According to harmonic phonons in HSE06 (as a correction to r²SCAN's, with PBEsol+U's Born charges), SrFeSbO5 (space group C2/c) has a one-dimensional root-mean-square displacement of strontium at 298 K (HSE06) of 0.099 Å and an average vibrational frequency of Sr (HSE06) of 132 1/cm. At the harmonic phonons in HSE06 (as a correction to r²SCAN's) level, Sr6ScGa(BO3)6 (space group R-3) shows a one-dimensional root-mean-square displacement of strontium at 298 K (HSE06) of 0.084 Å and an average vibrational frequency of Sr (HSE06) of 135 1/cm.